Calculated properties

Q: What does harmonic transition-state theory on optB88-vdW//rev-vdW-DF2 give for the reaction Ru(cymene)(chd)* → Ru(chd)* + cymene* on Ru(10-15) precovered with 5.9 NH per nm² (1.69 nm² cell, chd: 1,3-cyclohexadiene, cymene: p-cymene) (remark: the same calculation in rev-vdW-DF2 missed its lab check on clean surfaces' barriers; the barrier may be far too high, as the path may not begin at the reactant's lowest pose; the layer rearranges into a higher form than its reference, and a lower one may exist; the search may have missed a lower arrangement of the layer; may be too fast, as any rise to the separated fragments isn't counted)?
A: The log10 of the reactive sticking coefficient at 300 °C, neglecting site blocking by the layer is 0.0.

Q: What does harmonic transition-state theory on RPBE//rev-vdW-DF2 give for Mo(C6H6)2* dissociation into Mo(C6H6)* and C6H6* on Mo(321) with 6.6 preadsorbed CO per nm² (surface cell area 1.67 nm²) (remark: the saddle has no imaginary mode on a rigid slab; a lower path may have been missed; may be too fast, as any rise to the separated fragments isn't counted)?
A: The log10 of the reactive sticking coefficient at 300 °C, neglecting site blocking by the layer is -14.0.

Q: What does harmonic transition-state theory on r2SCAN+rVV10//rev-vdW-DF2 give for CH3OH* dissociation to CH2OH* + H* on CO/Rh(211) with 9.4 CO species/nm² (surface cell area 1.07 nm²) (remark: the same calculation in rev-vdW-DF2 missed its lab check on clean surfaces' barriers; the barrier may be far too high, as the path may not begin at the reactant's lowest pose; any barrier to entering the layer is left out; the slab's lower magnetic state isn't used)?
A: The log10 of the reactive sticking coefficient at 300 °C, neglecting site blocking by the layer is -3.3.

Q: What does harmonic transition-state theory on rev-vdW-DF2 give for the reaction Ir(MeCp)(cod)* → Ir(MeCp)* + cod* on Ir(211) precovered with 7.7 O per nm² (1.82 nm² cell, cod: 1,5-cyclooctadiene) (remark: this method missed its lab check on clean surfaces' barriers; DFT didn't follow the whole path; may be too fast, as any rise to the separated fragments isn't counted)?
A: The log10 of the reactive sticking coefficient at 300 °C, neglecting site blocking by the layer is 0.0.